Simulation summary

Calculations on the Zr-Co-Rh compound Zr4Co3Rh in R-3m with r²SCAN yield an interband ε2 (3 eV) of 17 and an interband ε2 (5 eV) of 13.
Calculations on the yttrium palladium silicide Y3Pd7Si4 in C2/m with r²SCAN yield an interband ε2 (0.5 eV) of 73, an interband ε2 (0.75 eV) of 59, an interband ε2 (1 eV) of 35, an interband ε2 (1.25 eV) of 24, an interband ε2 (1.5 eV) of 20 and an interband ε2 (2 eV) of 16.
Calculations on the copper zinc manganese sulfide CuZn2MnS4 in I-42m with r²SCAN yield an interband ε2 (3 eV) of 2.4 and an interband ε2 (5 eV) of 4.8.
Calculations on the Pt-Zn compound Pt8Zn in I4/mmm with r²SCAN yield an interband ε2 (3 eV) of 12 and an interband ε2 (5 eV) of 5.1.
With r²SCAN, we obtain for Ga3Ge in P63/mmc an interband ε2 (0.5 eV) of 260, an interband ε2 (0.75 eV) of 134, an interband ε2 (1 eV) of 80, an interband ε2 (1.25 eV) of 52, an interband ε2 (1.5 eV) of 36 and an interband ε2 (2 eV) of 16.
With r²SCAN, we obtain for Nb2NiCu in P4/mmm an interband ε2 (0.5 eV) of 71, an interband ε2 (0.75 eV) of 42, an interband ε2 (1 eV) of 40, an interband ε2 (1.25 eV) of 39, an interband ε2 (1.5 eV) of 29 and an interband ε2 (2 eV) of 13.
With r²SCAN, we obtain for the dysprosium silver antimonide DyAgSb2 in P4/nmm an interband ε2 (0.5 eV) of 26, an interband ε2 (0.75 eV) of 18, an interband ε2 (1 eV) of 14, an interband ε2 (1.25 eV) of 14, an interband ε2 (1.5 eV) of 17 and an interband ε2 (2 eV) of 15.
With r²SCAN, we obtain for the Sc-Rh-Ga compound Sc3Rh4Ga in R-3m an interband ε2 (0.5 eV) of 96, an interband ε2 (0.75 eV) of 75, an interband ε2 (1 eV) of 55, an interband ε2 (1.25 eV) of 26, an interband ε2 (1.5 eV) of 19 and an interband ε2 (2 eV) of 13.
With r²SCAN, we obtain for SrPt5Ga2 in Immm an interband ε2 (0.5 eV) of 37, an interband ε2 (0.75 eV) of 28, an interband ε2 (1 eV) of 29, an interband ε2 (1.25 eV) of 25, an interband ε2 (1.5 eV) of 24 and an interband ε2 (2 eV) of 26.
Calculations on the Mn-Ni-Rh-Ga compound MnNiRhGa in F-43m with r²SCAN yield an interband ε2 (3 eV) of 11 and an interband ε2 (5 eV) of 8.1.
With r²SCAN, we obtain for Sc6RuSn2 in P-62m an interband ε2 (0.5 eV) of 58, an interband ε2 (0.75 eV) of 48, an interband ε2 (1 eV) of 33, an interband ε2 (1.25 eV) of 24, an interband ε2 (1.5 eV) of 17 and an interband ε2 (2 eV) of 15.
Calculations on SrNiIrAl5 in Imm2 with r²SCAN yield an interband ε2 (0.5 eV) of 66, an interband ε2 (0.75 eV) of 37, an interband ε2 (1 eV) of 35, an interband ε2 (1.25 eV) of 31, an interband ε2 (1.5 eV) of 23 and an interband ε2 (2 eV) of 14.
Calculations on zinc monoarsenide in Cm with r²SCAN yield an interband ε2 (3 eV) of 12 and an interband ε2 (5 eV) of 11.
With r²SCAN, we obtain for the zirconium platinum antimonide ZrPt5Sb in P4/mmm an interband ε2 (0.5 eV) of 76, an interband ε2 (0.75 eV) of 43, an interband ε2 (1 eV) of 28, an interband ε2 (1.25 eV) of 25, an interband ε2 (1.5 eV) of 28 and an interband ε2 (2 eV) of 32.
With r²SCAN, we obtain for the Zr-Pt-Al compound ZrPt4Al3 in R-3m an interband ε2 (0.5 eV) of 51, an interband ε2 (0.75 eV) of 43, an interband ε2 (1 eV) of 44, an interband ε2 (1.25 eV) of 41, an interband ε2 (1.5 eV) of 30 and an interband ε2 (2 eV) of 17.
With r²SCAN, we obtain for the Ru-Cu-Al compound RuCuAl2 in P4/mmm an interband ε2 (3 eV) of 7.6 and an interband ε2 (5 eV) of 6.8.